{"formula": "ordered Si0.25Ge0.75S2", "sg": "I-42m", "xc": "HISS+SOC", "remark": "doubtful: it includes the strain energy of another functional's geometry", "excess enthalpy over a mechanical mixture of P42/nmc GeS2 and P42/nmc SiS2 [meV per atom]": -0.809}